Computed values

compound	space group	system	functional	result
Al5GaPN2Sb3	Cm, no. 8	-	r²SCAN	enthalpy of formation -0.31 eV/atom
BaIn2B2O7	Cmcm, no. 63	-	SevenNet-l3i5 (machine-learned potential)	Voigt–Reuss–Hill shear modulus 17.01 GPa; aggregate Young's modulus Y (VRH) 47.10 GPa; Poisson's ratio ν_H in the Hill approximation 0.384; longitudinal acoustic velocity (polycrystalline average) 4.390 km s⁻¹; transverse sound velocity v_t of the polycrystalline aggregate 1.903 km s⁻¹; Debye temperature from elastic wave velocities 261.0 K
Eu2MnH6	P-3m1, no. 164	in the unit cell of Eu2MgH6	PBEsol	density of electronic states g(E) within roughly 0.2 eV on either side of the Fermi level 1.778 states/eV per atom; spin polarisation near the Fermi level 83.95 %; largest on-site spin moment 6.636 μB
Hf3CoNi2Si3	P3m1, no. 156	uniaxial strain ∥ [0001]: +4.5%, transverse dimensions constant	SevenNet-0 (machine-learned potential)	strain energy per atom 16.93 meV/atom; axial stress under uniaxial loading (tensile positive) 6.940 GPa